Calculated properties

SiO₂ with an amorphous structure, reaction Si-O + CH3OH → Si-OCH3 + H-O of one molecule with one Si-O bond, one bond chosen for product stability, 1.62 Å long, coordination 4 O at the attacked Si and 2 Si at the leaving O, angle at that O 143° / r2SCAN on r2SCAN+rVV10 geometries (remark: barely checked against measurements; a learned potential made the glass; probably about 0.2 eV too low, to judge by coupled cluster on molecules) / ΔE‡ (relative to the separated gas molecule and glass): 0.95 eV / energy barrier relative to the most stable pre-reaction complex at the bond: 1.07 eV